Simulation summary

GGA-PBEsol predicts that TaVSiC3 (space group P3m1, trigonal) has a formation energy of 0.1 eV per atom.